DFT results

a TiNBr/In2Se3-tet heterobilayer was studied in HSE06 with r2SCAN's spin-orbit shift (remark: unreliable, as it has next to no gap), where its computed energy gap of In2Se3-tet equals 1.50 eV and its computed energy gap of TiNBr equals 1.60 eV.
Within HSE06 with r2SCAN's spin-orbit shift, a MoSTe/Mo0.75W0.25Se2 heterobilayer is found to have a computed energy gap of Mo0.75W0.25Se2 of 1.78 eV and a computed energy gap of MoSTe of 1.49 eV.
a MgCl2/HfSSe heterobilayer was studied in HSE06 with r2SCAN's spin-orbit shift, where its computed energy gap of HfSSe equals 1.41 eV and its computed energy gap of MgCl2 equals 7.44 eV.
Within HSE06 with r2SCAN's spin-orbit shift, a ZrS2/HfS3 heterobilayer is found to have a computed energy gap of HfS3 of 1.94 eV and a computed energy gap of ZrS2 of 1.98 eV.